First-principles data

five-coordinate site of α-AlF<sub>3</sub>(01-12), ligand transfer F* + SiHCl(CH3)2 → H* + SiFCl(CH3)2, which hands H to a top Al atom (originally bonded to 5 F), lateral cell area of 1.92 nm² by r2SCAN+rVV10 → Bader charge on the reacting Al atom in the transition state 2.58 e, Bader charge on the reacting F atom in the transition state -0.92 e, Bader charge on the reacting Si atom in the transition state 2.96 e, Bader charge on the reacting H atom in the transition state -0.70 e